DFT results

Sc2Au7Zn12 in P-3 by DFT (r2SCAN) → partial DOS of Sc 3d states at EF per eV and Sc atom 0.84, partial DOS of Au 5d states at EF per eV and Au atom 0.054, partial DOS of Zn 3d states at EF per eV and Zn atom 0.006
tetragonal YTiSi in P4/nmm by DFT (r2SCAN) → partial DOS of Y 4d states at EF per eV and Y atom 0.53, partial DOS of Ti 3d states at EF per eV and Ti atom 0.49, partial DOS of Si 3p states at EF per eV and Si atom 0.099
Mg4Rh3Ag in R-3m by DFT (r2SCAN) → partial DOS of Rh 4d states at EF per eV and Rh atom 0.58, partial DOS of Ag 4d states at EF per eV and Ag atom 0.043
orthorhombic Ta₇Mo in Pmmm by DFT (r2SCAN) → partial DOS of Ta 5d states at EF per eV and Ta atom 0.90, partial DOS of Mo 4d states at EF per eV and Mo atom 0.70
trigonal RhIr₂O₆ in P321 by DFT (r2SCAN) → partial DOS of Rh 4d states at EF per eV and Rh atom 0.70, partial DOS of Ir 5d states at EF per eV and Ir atom 0.82, partial DOS of O 2p states at EF per eV and O atom 0.31
hexagonal V₄ZnGaC₂ in P6̄m2 by DFT (r2SCAN) → partial DOS of V 3d states at EF per eV and V atom 0.89, partial DOS of Zn 3d states at EF per eV and Zn atom 0.024, partial DOS of Ga 4s states at EF per eV and Ga atom 0.010, partial DOS of Ga 4p states at EF per eV and Ga atom 0.16, partial DOS of C 2p states at EF per eV and C atom 0.042
orthorhombic BaAg₂Ga₅ in Immm by DFT (r2SCAN) → partial DOS of Ba 5d states at EF per eV and Ba atom 0.33, partial DOS of Ag 4d states at EF per eV and Ag atom 0.077, partial DOS of Ga 4s states at EF per eV and Ga atom 0.071, partial DOS of Ga 4p states at EF per eV and Ga atom 0.33
monoclinic La₃AgAl₃ in C2/m by DFT (r2SCAN) → partial DOS of La 5d states at EF per eV and La atom 0.78, partial DOS of La 4f states at EF per eV and La atom 0.095, partial DOS of Ag 4d states at EF per eV and Ag atom 0.060, partial DOS of Al 3p states at EF per eV and Al atom 0.43
tetragonal BaIn₆Ga₂ in P4/mmm by DFT (r2SCAN) → partial DOS of Ba 5d states at EF per eV and Ba atom 0.62, partial DOS of In 5s states at EF per eV and In atom 0.16, partial DOS of In 5p states at EF per eV and In atom 0.30, partial DOS of Ga 4s states at EF per eV and Ga atom 0.043, partial DOS of Ga 4p states at EF per eV and Ga atom 0.39
cubic Li₄Cu₃AcF₁₂ in Im3̄ by r2SCAN+U → partial DOS of Cu 3d states at EF per eV and Cu atom 4.05, partial DOS of Ac 6d states at EF per eV and Ac atom 0.062, partial DOS of Ac 5f states at EF per eV and Ac atom 0.009, partial DOS of F 2p states at EF per eV and F atom 0.23
tetragonal LaCuAlSi₂ in I4̄m2 by DFT (r2SCAN) → partial DOS of La 5d states at EF per eV and La atom 0.58, partial DOS of La 4f states at EF per eV and La atom 0.14, partial DOS of Cu 3d states at EF per eV and Cu atom 0.15, partial DOS of Al 3p states at EF per eV and Al atom 0.16, partial DOS of Si 3p states at EF per eV and Si atom 0.28
cubic Ti₃VN₄ in Pm3̄m by DFT (r2SCAN) → partial DOS of Ti 3d states at EF per eV and Ti atom 0.49, partial DOS of V 3d states at EF per eV and V atom 0.44, partial DOS of N 2p states at EF per eV and N atom 0.093
orthorhombic Fe₃Co in Cmcm by DFT (r2SCAN) → partial DOS of Fe 3d states at EF per eV and Fe atom 0.25, partial DOS of Co 3d states at EF per eV and Co atom 0.17
monoclinic Ba₃Cu₂P₄ in C2/m by DFT (r2SCAN) → partial DOS of Ba 5d states at EF per eV and Ba atom 0.75, partial DOS of Cu 3d states at EF per eV and Cu atom 0.052, partial DOS of P 3p states at EF per eV and P atom 0.14
orthorhombic La₂Rh₃Ge₅ in Ibam by DFT (r2SCAN) → partial DOS of La 5d states at EF per eV and La atom 0.49, partial DOS of La 4f states at EF per eV and La atom 0.078, partial DOS of Rh 4d states at EF per eV and Rh atom 0.52, partial DOS of Ge 4s states at EF per eV and Ge atom 0.036, partial DOS of Ge 4p states at EF per eV and Ge atom 0.30
cubic MgNbRhZn in F4̄3m by DFT (r2SCAN) → partial DOS of Nb 4d states at EF per eV and Nb atom 0.27, partial DOS of Rh 4d states at EF per eV and Rh atom 0.13, partial DOS of Zn 3d states at EF per eV and Zn atom 0.004
BaAcPd2P2 in P-3m1 by DFT (r2SCAN) → partial DOS of Ba 5d states at EF per eV and Ba atom 0.11, partial DOS of Ac 6d states at EF per eV and Ac atom 0.17, partial DOS of Ac 5f states at EF per eV and Ac atom 0.050, partial DOS of Pd 4d states at EF per eV and Pd atom 0.21, partial DOS of P 3p states at EF per eV and P atom 0.28
Sc4Zr2Ga3N3 in C2/c by DFT (r2SCAN) → partial DOS of Sc 3d states at EF per eV and Sc atom 0.51, partial DOS of Zr 4d states at EF per eV and Zr atom 0.71, partial DOS of Ga 4s states at EF per eV and Ga atom 0.027, partial DOS of Ga 4p states at EF per eV and Ga atom 0.23, partial DOS of N 2p states at EF per eV and N atom 0.042
triclinic CrSi₄P₄ in P1 by DFT (r2SCAN) → partial DOS of Cr 3d states at EF per eV and Cr atom 0.91, partial DOS of Si 3p states at EF per eV and Si atom 0.11, partial DOS of P 3p states at EF per eV and P atom 0.064
tetragonal MnFe₂Pd₉ in P4/mmm by DFT (r2SCAN) → partial DOS of Mn 3d states at EF per eV and Mn atom 0.10, partial DOS of Fe 3d states at EF per eV and Fe atom 0.31, partial DOS of Pd 4d states at EF per eV and Pd atom 0.60
Mg2Rh5Ge in Pbam by DFT (r2SCAN) → partial DOS of Rh 4d states at EF per eV and Rh atom 0.90, partial DOS of Ge 4s states at EF per eV and Ge atom 0.057, partial DOS of Ge 4p states at EF per eV and Ge atom 0.35
hexagonal Hf₅Si₄ in P6₃/mcm by DFT (r2SCAN) → partial DOS of Hf 5d states at EF per eV and Hf atom 0.50, partial DOS of Si 3p states at EF per eV and Si atom 0.12
tetragonal BaFeRuP₂ in I4̄m2 by DFT (r2SCAN) → partial DOS of Ba 5d states at EF per eV and Ba atom 0.063, partial DOS of Fe 3d states at EF per eV and Fe atom 0.44, partial DOS of Ru 4d states at EF per eV and Ru atom 0.39, partial DOS of P 3p states at EF per eV and P atom 0.062
hexagonal MgAgP in P6₃/mmc by DFT (r2SCAN) → partial DOS of Ag 4d states at EF per eV and Ag atom 0.007, partial DOS of P 3p states at EF per eV and P atom 0.026